compound  space group  functional  computed band gap E_g [eV]
CrTi3C  No. 63  r²SCAN  0.00